First-principles data

Crystal, Space group, System, Theory, Result
SrZrSb2, "R-3m, No. 166", same cell size and shape as SrTiSb2, BLYP, density of electronic states g(E) within roughly 0.2 eV on either side of the Fermi level 0.219 states/eV per atom; average v_F 5.841 10⁵ m/s
HfSi4C3Ge2, "Imm2, No. 44", -, DFT (LDA), density of electronic states g(E) within roughly 0.2 eV on either side of the Fermi level 0.240 states/eV per atom
ScMnRh2, P4/mmm, -, WC, density of electronic states g(E) within roughly 0.2 eV on either side of the Fermi level 0.436 states/eV per atom; average v_F 3.846 10⁵ m/s; spin polarization ratio near the Fermi energy 52.29 %; maximum site-projected spin moment 3.495 μB; magnetocrystalline anisotropy K per atom (K > 0 for an easy axis) -0.075 meV atom⁻¹; uniaxial magnetocrystalline anisotropy constant K_u (positive for easy axis) -0.814 MJ/m³
Sc3VRu4, "R-3m, No. 166", under biaxial strain of +1.5% in the (0001) plane, rSCAN, density of electronic states g(E) within roughly 0.2 eV on either side of the Fermi level 0.537 states/eV per atom
TiTaCo5Pt, "Pmm2, No. 25", -, DFT-r2SCAN, "density of electronic states g(E) within roughly 0.2 eV on either side of the Fermi level 0.662 states/eV per atom; Voigt–Reuss–Hill shear modulus 149.1 GPa; modulus of elasticity (Hill average) 375.0 GPa; Hill-averaged Poisson ratio 0.258; speed of sound (longitudinal, polycrystalline) 6.076 km/s; polycrystalline transverse sound velocity 3.472 km/s"
ScPt2Pb, "Cmcm, No. 63", -, HSE03, density of electronic states g(E) within roughly 0.2 eV on either side of the Fermi level 0.371 states/eV per atom
Nb3Mo3PbGe, "R3, No. 146", -, DFT-PBEsol, density of electronic states g(E) within roughly 0.2 eV on either side of the Fermi level 0.442 states/eV per atom
PtPdGe2Si2, "R-3m, No. 166", -, LDA (VWN), density of electronic states g(E) within roughly 0.2 eV on either side of the Fermi level 0.368 states/eV per atom
NbSn2S5Se, "P3m1, No. 156", [11-20] axis strained uniaxially by -0.75%, rev-vdW-DF2, density of electronic states g(E) within roughly 0.2 eV on either side of the Fermi level 0.275 states/eV per atom; strain energy 0.495 meV atom⁻¹; uniaxial normal stress (compression negative) -0.924 GPa
Cr3B4, Immm, -2.4% uniaxial strain along [001], v2-sregTM, density of electronic states g(E) within roughly 0.2 eV on either side of the Fermi level 0.667 states/eV per atom
Ga3PBi2, "P4/mmm, No. 123", same cell size and shape as In3PBi2, r2SCAN+rVV10, density of electronic states g(E) within roughly 0.2 eV on either side of the Fermi level 0.479 states/eV per atom
Hf2Cu2PbSiAs2, P-4m2, -, HISS, density of electronic states g(E) within roughly 0.2 eV on either side of the Fermi level 0.079 states/eV per atom